Simulation summary

At the LAK on r²SCAN geometries level, an In atom (bonded to 5 O; 2.49 Å from the defect) at an O vacancy holding one H (charge -1; as H on metal; the missing O was bonded to 2 In and 2 Zn; nearest metals Zn at 2.1 Å, Zn at 2.2 Å, In at 2.5 Å, In at 2.5 Å and In at 3.2 Å) in amorphous ternary oxide containing indium and zinc in a mole ratio of 2 to 1 (remark: such values missed their lab check, which had only other elements; a learned potential made the glass; the structure isn't a minimum in HSE06; it may ionize in a larger cell; metals trap two of the electrons, and in HSE06 such forms are almost never as stable as charge +1; includes a lasting rearrangement of the glass) shows a nuclear quadrupole interaction constant C_Q(¹¹⁵In) of 240 MHz.